ZnTi3N2 (space group P63/mmc), dilute S solute; r2SCAN; heat of solution of S on N's site: -0.56 eV; heat of solution of S on N's site at saturation: 2.22 eV; change of volume by one atom of S on N's site: 9.2 Å³
zeta-dimanganese nitride (space group Pbcn, No. 60), dilute S impurity; r2SCAN; heat of solution of S on N's site: -0.36 eV; heat of solution of S on N's site at saturation: 1.85 eV; change of volume by one atom of S on N's site: 14.1 Å³
Hf2BN (space group Cmcm, No. 63), dilute S impurity; r2SCAN; heat of solution of S on N's site: -1.27 eV; heat of solution of S on N's site at saturation: 2.24 eV; change of volume by one atom of S on N's site: 11.7 Å³